DFT results

At the r2SCAN level, tetragonal YFe$_2$B$_2$ (space group I4/mmm, tetragonal) shows a compression modulus of 142 GPa.

At the r2SCAN level, Sm3Co2Ge4 (space group C2/m) shows a ρ$_{calc}$ of 8.04 g cm⁻³, an energy relative to competing phases of 27 meV atom⁻¹ and a total density of states (TDOS) at E$_F$ of 0.46 per eV per atom.